r2SCAN meta-GGA gives Co₃Fe₂Si (space group P-3m1) a theoretical density of 7.85 g/cc, a decomposition energy (negative if stable) of 15 meV atom⁻¹, a cohesive energy of the solid of 5.03 eV per atom and a DOS(EF) of 0.22 per eV per atom.

r2SCAN meta-GGA predicts that CuIn3P2Te2 (space group P-4m2) has a theoretical density of 5.39 g/cc, a decomposition energy (negative if stable) of 12 meV atom⁻¹ and a cohesive energy of the solid of 3.16 eV per atom.